Calculated properties

trigonal ordered Sc0.5Al0.5N (P3m1), at 5 GPa | PBE0 | calculated energy band gap 5.25 eV
hexagonal Au1 Cu1 Ga2 O4 (P-6m2), at 4 GPa | DFT-PBEsol | calculated energy band gap 0.30 eV
monoclinic I4 Li2 Mg1 (C2/m) | DFT-PBEsol | calculated energy band gap 3.17 eV
Sb4Se4BrCl3 (P3m1), -3.6% uniaxial strain along [1-100], other dimensions held | r2SCAN0 | calculated energy band gap 2.19 eV